ZrTiSn2S8 (space group P2, #3), two-dimensional crystal, 2 layers / PBE+D3(BJ) / mean nearest-neighbour distance: 2.473 Å / distance between the outermost atomic planes: 8.748 Å / mean interlayer distance: 5.770 Å
w-BN (space group P63mc, #186), (10-10)-oriented surface, 4.4 Å film / HSE06 / calculated band gap Eg: 5.52 eV; vs experimental value: bulk BN (h-BN, P63/mmc): band gap 6.1 eV
PbCdTe2 (space group R-3m), neutral Te-on-Cd antisite, 28-atom cell, from the pure elements / PBEsol (remark: doubtful: it includes the strain energy of another functional's geometry) / E_form: 1.39 eV
MgInAlO4 (space group R3m) / PBE / lattice constant a: 3.316 Å / c: 25.41 Å / mass density: 4.738 g/cm³ / mean nearest-neighbour distance: 1.961 Å / minimum nearest-neighbour distance: 1.872 Å
WVS2Se2 (space group P-6m2) / PBE+D3(BJ) / electronic density of states near the Fermi level (within about 0.4 eV): 0.276 states/eV per atom / spin polarization near EF: -9.70 % / highest spin moment of any atom: 0.771 μB
Tl3Ga3Se5Te (space group Cm, #8) / PBE+D3(BJ) / atomic volume: 28.4 Å³ per atom
LaLuO3 (space group P3m1, #156), (11-20)-oriented surface, 3.8 Å film / PBE / IP: 4.57 eV
AlBN2 (space group P3m1, #156), (11-20)-oriented surface, 7.2 Å film / PET-OMAD-S (machine-learned potential) / surface energy γ: 1.10 J m⁻²
Ir2B3 (space group C2/m, #12), (100)-oriented surface, 10.5 Å film / optB88-vdW / electronic density of states near the Fermi level (within about 0.2 eV): 0.266 states/eV per atom
Sn3S2Se4 (space group R3), sheet, 2 layers / HSE06@PBE (remark: doubtful) / IP: 6.75 eV
FeMn (space group Pm-3m, #221), neutral Fe-site vacancy (V_Fe), 32-atom cell / PBEsol / electronic density of states near the Fermi level (within about 0.4 eV): 1.399 states/eV per atom / spin polarization near EF: 51.35 % / total magnetic moment per cell: 46.05 μB / highest spin moment of any atom: 1.612 μB
Ti3WSi8 (space group C2, #5), neutral W antisite on the Ti site (W_Ti) (site 2 of 2), 36-atom cell / r2SCAN / average outward breathing displacement of the defect's nearest neighbours: -0.020 Å / maximum host-atom displacement Δr_max: 0.225 Å
2H-LaBr2, two-dimensional crystal, 2 layers / PBE+D3(BJ) / workfunction: 4.04 eV
YGaAlN3 (space group P21, #4) / PBEsol / lattice constant a: 5.808 Å / lattice constant b: 5.163 Å / c: 5.858 Å / mass density: 4.952 g/cm³ / mean nearest-neighbour distance: 1.956 Å / β angle of the conventional unit cell: 119.7 degrees
ZrO2 (space group P42/nmc), (101) surface, 11.8 Å film / PBE (remark: doubtful: it includes the strain energy of another functional's geometry) / surface energy γ: 0.93 J m⁻²; vs experimental value: ZrO2 (tetragonal, P42/nmc): mean surface energy 0.9 J/m² (powder, nanostructure, surface enthalpy, nanocrystalline, area from XRD crystallite size, oxide melt solution calorimetry)
TiMoSi4 (space group F222, #22), (110)-oriented surface, 8.2 Å film / MACE-MPA-0 (machine-learned potential) / surface energy γ: 2.38 J m⁻²